{"compound": "Au₈AgZn₆", "space_group": "R3̄, rhombohedral", "system": "(101̄1) facet, 11.9 Å thick film", "method": "r²SCAN", "remark": "doubtful: the cells may differ in a second way, such as a distortion that only some of them made, so their differences needn't come from the stated change", "surface energy [J/m²]": 0.68}
{"compound": "Rb₂Te₅", "space_group": "C2/m, monoclinic", "system": "(110) facet, 6.7 Å thick film", "method": "MACE-MPA-0 (machine-learned potential)", "surface energy [J/m²]": 0.13}
{"compound": "LiCrGe2O6", "space_group": "C2/c", "system": "(001) surface, 10.2 Å film", "method": "rigid-ion Morse (force field)", "surface energy [J/m²]": 1.84}
{"compound": "CuBSSe", "space_group": "Cc", "system": "(010) surface, 14.4 Å film", "method": "PBEsol+D3(BJ)", "remark": "doubtful: it includes the strain energy of another functional's geometry", "surface energy [J/m²]": 0.90}
{"compound": "ZnVO₃", "space_group": "Cmcm, orthorhombic", "system": "(010) facet, 15.2 Å thick film", "method": "PET-OMat-S (machine-learned potential)", "surface energy [J/m²]": 0.67}
{"compound": "MgLa₂HfO₆", "space_group": "R3̄, rhombohedral", "system": "(112̄0) facet, 11.4 Å thick film", "method": "vdW-DF-C09", "remark": "doubtful: it includes the strain energy of another functional's geometry", "surface energy [J/m²]": 1.47}
{"compound": "Ti₅RhSb₂", "space_group": "I4/mcm, tetragonal", "system": "(101) facet, 9.2 Å thick film", "method": "HSE06", "remark": "doubtful: it includes the strain energy of another functional's geometry", "surface energy [J/m²]": 1.62}
{"compound": "Pd₃Au₃Cu₂", "space_group": "Immm, orthorhombic", "system": "(100) facet, 3.9 Å thick film", "method": "HSE06", "remark": "doubtful: it includes the strain energy of another functional's geometry", "surface energy [J/m²]": 1.38}
{"compound": "Ta₂Nb₂Ru", "space_group": "I4/mmm, tetragonal", "system": "(110) facet, 4.5 Å thick film", "method": "r²SCAN", "surface energy [J/m²]": 2.59}
{"compound": "BaPt4Si4", "space_group": "I4/m", "system": "(100) surface, 8.4 Å film", "method": "HSE06", "remark": "doubtful: it includes the strain energy of another functional's geometry", "surface energy [J/m²]": 1.30}
{"compound": "Fe₅B₂", "space_group": "Cmmm, orthorhombic", "system": "(100) facet, 7.2 Å thick film", "method": "AM05", "remark": "doubtful: it includes the strain energy of another functional's geometry", "surface energy [J/m²]": 3.39}
{"compound": "RbScS₂", "space_group": "R3̄m, rhombohedral", "system": "(112̄0) facet, 7.6 Å thick film", "method": "r2SCAN+D3(BJ)-ATM", "surface energy [J/m²]": 0.62}